Computed values

Crystal  Symmetry  Case  Functional  Workfunction [eV]
(210)-oriented B2 TiZn surface  -  -  DFT-r2SCAN  4.09
HfNb2C2 (hafnium niobium carbide)  No. 15  (131)-oriented surface  DFT-r2SCAN  3.78
Fe4AlGe (iron aluminum germanide)  No. 12  (010)-oriented surface  DFT-r2SCAN  4.55
Ir3Ge (iridium germanide)  No. 140  (112)-oriented surface  DFT-r2SCAN  5.04
Nd-Fe-Al compound Nd2Fe15Al2  No. 166  (10-11)-oriented surface  DFT-r2SCAN  3.57
Ti2NbSi (titanium niobium silicide)  No. 86  (310)-oriented surface  DFT-PBEsol  3.82
ScNb2O6 (scandium niobium oxide)  No. 136  (110)-oriented surface  DFT-r2SCAN  4.44
B2 ScIr  Pm-3m  (100) surface  DFT-r2SCAN  3.65